## Ca2Al3Ga5 (space group P2, monoclinic)
DFT-PBEsol results
formation energy: -0.3 eV/atom

## AuInSn (space group C2/m, monoclinic)
DFT-PBEsol results
calculated band gap: 0.0 eV

## PrCuAl3 (space group I4mm, tetragonal)
PBEsol+SOC results
net magnetic moment: 0.4 μB/atom

## Sc2ZrTiCo4 (space group P4/mmm, tetragonal), ε_biax = +3.6% in the (100) plane
r2SCAN+rVV10 results
remark: doubtful
net magnetic moment: 0.3 μB/atom

## Pt3Se (space group Cmcm, orthorhombic), under 4 GPa
DFT (r2SCAN) results
density of states within about 0.2 eV of the Fermi level: 0.634 states/eV per atom

## KZnN3O6 (space group R3, rhombohedral), at the lattice parameters of KCdN3O6
DFT-PBEsol results
remark: doubtful: a control may not isolate what it is meant to, or may not be quite as described
elastic constant C44: 8.27 GPa

## AuRh7 (space group Fm-3m, cubic), [110] axis strained uniaxially by -2.4%
r2SCAN+rVV10 results
density of states within about 0.2 eV of the Fermi level: 1.544 states/eV per atom
energy relative to the unstrained cell: 9.923 meV/atom
uniaxial stress, positive in tension: -9.894 GPa

## Rh7Ag (space group Fm-3m)
HSEsol results
volume: 14 Å³/atom

## Zr2PtPd3Si4 (space group P-4m2, tetragonal)
HISS+SOC results
volume: 16 Å³/atom

## WMoO6, ultrathin sheet, biaxial strain ε∥ = +2%
SCAN results
remark: doubtful
ionization energy: 9.2 eV

## PdFe8Pt3 (space group P2/m)
OFR2 results
net magnetic moment: 2.0 μB/atom

## C5H7Br2N5 (space group Pnma, orthorhombic)
rVV10 results
remark: doubtful
hole mass (harmonic mean over directions): 2.270 m_e

## Ir7Co (space group I4/mmm)
MACE-MPA-0 (machine-learned potential) results
shear modulus (Hill average): 218.0 GPa
Young's modulus (Hill average): 551.5 GPa
highest zone-centre vibration of the computed cell: 189.3 cm⁻¹
Poisson's ratio (Hill average): 0.265
longitudinal speed of sound in a polycrystal: 5.740 km/s
transverse speed of sound in a polycrystal: 3.247 km/s

## BaPbO2 (space group P4/mmm, tetragonal)
r2SCAN+rVV10 results
calculated band gap: 0.8 eV

## magnesium hexafluorotitanate (space group P-31c, trigonal)
hybrid DFT (HSE06) results
calculated band gap: 7.0 eV

## Sc2Au2Cd3 (space group C2/m)
PET-MAD-S 1.6 (machine-learned potential) results
volume: 21 Å³/atom

## Mg6CuGa2 (space group P-62m)
DFT-PBEsol results
lowest optical phonon at the zone centre (negative if imaginary): 71.91 cm⁻¹

## Ag4InGa5 (space group Cm, monoclinic)
DFT-PBEsol results
formation energy: 0.0 eV/atom

## Cs2LiCoI6 (space group P-3m1, trigonal)
DFT-PBEsol results
calculated band gap: 0.8 eV

## Cu2NiSn (space group R3m, rhombohedral), under 2.5 GPa
hybrid DFT (HSE06) results
density of states within about 0.2 eV of the Fermi level: 0.309 states/eV per atom

## RhCu7 (space group P-6m2)
PET-OMat-S (machine-learned potential) results
bulk modulus: 130 GPa

## TaNb3Mo3Al (space group R3, rhombohedral), ε_biax = +1.5% in the (11-20) plane
MACE-MPA-0 (machine-learned potential) results
volume: 17 Å³/atom

## GdGa2 (space group P6/mmm, hexagonal), [1-100] axis strained uniaxially by +3%
DFT-PBEsol results
mean transverse strain: -0.947 %

## 1T-titanium diselenide
PET-MAD-S 1.6 (machine-learned potential) results
remark: doubtful: it includes the strain energy of another functional's geometry
formation energy: -1.3 eV/atom

## AuHgGa2 (space group Cmcm)
DFT-PBEsol results
volume: 19 Å³/atom

## LaPtGa2 (space group Cmmm, orthorhombic), ε_biax = -3% in the (010) plane
DFT (r2SCAN) results
lattice constant a: 4.171 Å
lattice constant b: 18.69 Å
lattice constant c: 4.188 Å
density: 9.630 g/cm³
mean distance to the nearest neighbour: 2.684 Å
shortest distance from Pt to its first shell of neighbours: 2.511 Å

## Ga4PAsSb2 (space group Amm2)
DFT-PBEsol results
shear modulus (Hill average): 35.51 GPa
Young's modulus (Hill average): 89.25 GPa
Poisson's ratio (Hill average): 0.257
Vickers hardness (empirical estimate): 5.363 GPa
longitudinal speed of sound in a polycrystal: 4.542 km/s
transverse speed of sound in a polycrystal: 2.599 km/s

## GeSeTe, ultrathin sheet
DFT (LDA) results
work function: 5.2 eV

## Mo2ReS3Se3 (space group Cm, monoclinic)
HSE06+D3(BJ) results
remark: doubtful: it includes the strain energy of another functional's geometry
formation energy: -0.7 eV/atom

## Mg4GaIn5 (space group P4/mmm, tetragonal)
DFT (r2SCAN) results
formation energy: -0.1 eV/atom

## CuPS3 (space group P4_2/mnm, tetragonal), under 4 GPa
GAM results
remark: doubtful: the result may have an error that comes from the set-up or the analysis
mean electron effective mass: 5.19 m_e

## Co5Fe3 (space group Cmmm, orthorhombic)
DFT-PBEsol results
net magnetic moment: 2.1 μB/atom